We ran r²SCANh on monoclinic NaGaTeO5 [C2/c] and found that its calculated E_g^dir is 3.61 eV, its crystallographic density D_x is 5.08 g cm⁻³ and its decomposition energy ΔE_d (compound minus competing phases) is -2 meV/atom. We ran r²SCAN+U with the gap of HSE06, with independent particles on Na3CuFe2O6 [C2/m] and found that its optical constant k of the film at 248 nm is 0.55 and its n (film, λ = 248 nm) is 1.95. When RbAg2AsS4 [I-42m] is calculated with r²SCAN+rVV10, the crystallographic density D_x is 4.40 g cm⁻³, the decomposition energy ΔE_d (compound minus competing phases) is -6 meV/atom and the energy of cohesion is 3.28 eV per atom. When a (110)-oriented surface of tetragonal TiTa4Nb4 intermetallic [I4/mmm] is calculated with r2SCAN, the workfunction is 4.71 eV. We ran Meep, on r²SCAN on Cu2MnTe3 [Imm2] and found that its wire-grid polarizer extinction ratio at 248 nm is 47.1 dB and its wire-grid polarizer transmittance at 248 nm is 41 %. We ran r2SCAN on orthorhombic Ba4GaO (barium gallium oxide) [Cmcm] and found that its ΔE_f is -0.99 eV per atom. When Cd5Se4S [Imm2] (temperature: 300) is calculated with HSE06, the c-axis lattice thermal conductivity at 300 K from the Boltzmann transport equation with HSE06 is 8.98 W/(m·K). When a (321)-oriented surface of tetragonal BeAs2 (beryllium arsenide) [I4_122] is calculated with r2SCAN (remark: may be polar), the γ_surf is 0.50 J/m2. When Y6Ir5 [Immm] is calculated with r²SCAN+rVV10, the crystallographic density D_x is 10.60 g cm⁻³, the decomposition energy ΔE_d (compound minus competing phases) is 11 meV/atom, the energy of cohesion is 6.64 eV per atom and the DOS at E_F is 0.409 per eV per atom. We ran isotropic Eliashberg theory in r²SCAN on Heusler Ru2VGa and found that its superconducting critical temperature T_c (isotropic Migdal–Eliashberg, r2SCAN, with any spin–orbit coupling correction) is 0.0 K. We ran r²SCAN+rVV10 on a (001)-oriented surface of orthorhombic CsBi3Se5 (cesium bismuth selenide) [Pnma] and found that its γ_surf is 0.42 J/m2. We ran r²SCAN with the gap of HSE06, with independent particles on two-layer pseudowollastonite (CaSiO3) and found that its optical constant k of the film at 193 nm is 0.00 and its n (film, λ = 193 nm) is 1.82.